Calculated properties

At the RPBE on rescaled r2SCAN geometries level, a freestanding 1.28-nm-diameter nanowire oriented along the [001] direction of orthorhombic Si<sub>2</sub>Ti (space group Fddd, No. 70) (axes chosen so that a < b < c, 78-atom Ti<sub>26</sub>Si<sub>52</sub> repeat unit) (remark: partly reconstructed from the ideal cut; functionals differ widely on its moments) shows a largest atomic magnetic moment of 0.38 μB, a lowest atomic magnetic moment (negative if opposed to the largest) of -0.34 μB and a net sum of the atomic magnetic moments (per 78-atom cell) of 0.06 μB.
According to r²SCAN, mode I cleavage on (211) in cubic CaO (space group Fm-3m, No. 225) (cleavage across an interplanar gap of 0.98 Å, exposing Ca and O atoms on each side) has a largest atomic magnetic moment (at a rigid opening of 3.6 Å) of 0.24 μB and a largest atomic magnetic moment (rigidly separated, far apart) of 0.38 μB.